Compound & Space group & Case & Functional & Remark & Result \\
\hline
amorphous Ta2O5 with 4.7 OH per nm² & - & reaction O-Zr(NMe2)3* + H2O → O-Zr(NMe2)2(OH)* + HNMe2 (co-reactant's ligand exchange; following O-H* + Zr(NMe2)4 → O-Zr(NMe2)3* + HNMe2; the grafted Zr is bonded to two O and one OH of the surface), 1.27 nm² cell & r2SCAN+rVV10 & this method missed its lab check on barriers; a higher saddle may lie on the way; one patch of a glass that a learned potential made; the reference surface relaxed to a lower form; the starting fragment isn't quite the equation's & activation energy with respect to the adsorbed reactant 0.82 eV; ΔE$_{TS}$ with reactants at infinite separation as reference 0.03 eV \\
Si0.5Ge0.5(100)-(2×1), with one F on each dimer atom & - & etch step (*Si)GeF3 + HF(g) → *SiH + GeF4(g) (HF breaking the last Ge-Si back bond; once the site has reacted with 2 F2), at the Ge that starts bonded to F at 1.70, F at 1.76, F at 1.76, F at 2.27 and Si at 2.37 Å, whose 2.37 Å bond breaks, 1.22 nm² cell & rev-vdW-DF2//r2SCAN+rVV10 & r2SCAN+rVV10 missed its lab check on barriers; one random arrangement of the alloy & reaction barrier measured from the adsorbed initial state 1.90 eV; saddle-point energy relative to the separated-reactant asymptote 1.61 eV; ΔE$_{overall}$ (maximum of later-state minus earlier-state energy, incl. desorption) 1.90 eV \\
non-crystalline In–Ga–Zn oxide with [In]:[Ga]:[Zn] = 1:3:6 & - & Zn atom (bonded to 4 O; 1.72 Å from the defect) at an O vacancy (charge +2; the missing O was bonded to 1 Ga and 3 Zn; nearest metals Zn at 1.7 Å, Ga at 2.3 Å, Ga at 2.6 Å, Zn at 2.8 Å and Zn at 2.8 Å) & LAK on r2SCAN geometries & such values missed their lab check; a learned potential made the glass; includes a lasting rearrangement of the glass & ⁶⁷Zn quadrupole coupling constant (C_Q) 39.1 MHz \\
Si2N2O & Cmc21 & F on O's site next to O on N's site, charge +1, spin 1/2, about C1 symmetry, nucleus: O with 2 Si at 1.60 to 1.63 Å, 3.78 Å from the atom with the most spin & r2SCAN on HSE06 geometries & this charge is never the stable one & eQV_zz/h at the ¹⁷O nucleus -4.93 MHz; ∫(ρ↑ − ρ↓) dV over the atom's Voronoi cell 0.004 electrons \\